Computed values

Compound  Space group  System  Functional  Result
tetragonal ordered ScAuSn0.5Ge0.5  P-4m2  Mn_Sc (site 2 of 2), 1 in 8  r²SCAN  cell length a 4.495 Å; c-axis lattice parameter 6.322 Å; ⟨d⟩ from the doped site to its 4 NNs 2.694 Å; volume change per atom -0.360 %
1T-PtSe2  P-3m1  2D sheet, 2 layers  DFT-LDA  ionization energy 5.07 eV
ordered Ba0.5Sr0.5O  -  (11-20)-cut slab, about 8 Å thick ({110} on the underlying cubic axes), with Mg for the outermost Ba  r²SCAN  ionization energy 3.90 eV
ThSb  Fm-3m  -  r²SCAN  density of electronic states g(E) within roughly 0.2 eV on either side of the Fermi level 0.707 states/eV per atom; average Fermi velocity 6.282 10⁵ m/s